| crystal | symmetry | case | theory | remark | result |
|---|---|---|---|---|---|
| orthorhombic tungsten aluminum sulfide (WAlS4) | Cmmm | - | HSE06 | - | V/N 18.9 A^3/atom |
| hexagonal intermetallic BaAu3Ga2 | P6/mmm | in the unit cell of BaPd3Ga2 | PBEsol | - | bulk resistivity × MFP, c direction 8.967 10⁻¹⁶ Ω m² |
| trigonal RbNaTeCl6 | P312 | [1-100] axis strained uniaxially by -2.4% | r2SCAN | - | total energy per atom referenced to zero strain 0.551 meV/atom; uniaxial normal stress (compression negative) -0.218 GPa |
| Mg3Co2Cu | Cmmm | - | PBEsol | - | formation energy 0.16 eV per atom |
| rhombohedral potassium sodium calcium bromide (KNaCa2Br6) | R3 | - | r2SCAN | without LO-TO splitting | highest Γ-point phonon frequency 203 cm-1 |
| trigonal W2Se3Te | P3m1 | +1.5% (0001) biaxial strain | rVV10 | without LO-TO splitting | highest Γ-point phonon frequency 278 cm-1 |
| cubic intermetallic MgZrIrMn | F-43m | - | r2SCAN+SOC | - | DOS near E_F (about ±0.2 eV) 0.320 states/eV per atom; largest atomic spin magnetic moment 4.006 μ_B; largest orbital moment magnitude on any atom 0.025 μ_B |
| monoclinic CaLi2SiSTe3 | Cm | - | r2SCAN | - | average distance from the Li site to its 4 nearest neighbors 2.690 Å |
| hexagonal intermetallic TiRhSn | P6_3/mmc | in the unit cell of TiRhGe | PBEsol | - | bulk resistivity × MFP, c direction 4.348 10⁻¹⁶ Ω m² |
| hexagonal zirconium titanium oxide (Zr5TiO6) | P-6 | - | AM05 | - | DOS near E_F (about ±0.4 eV) 0.156 states/eV per atom; mixing energy relative to TiO and ZrO in the P-62m structure 19.76 meV/atom |
| hexagonal V4AuSiC2 | P-6m2 | - | PBEsol | - | bulk modulus 216 GPa |
| cubic intermetallic CuGaSn | F-43m | - | PBEsol | - | elastic constant C44 21.63 GPa; direction-averaged ω_p 8.289 eV; directionally averaged resistivity–mean free path product 8.698 10⁻¹⁶ Ω m²; Hill-averaged Poisson ratio 0.370; isotropic aggregate V_P 3.845 km/s; shear sound speed (polycrystalline) 1.746 km/s |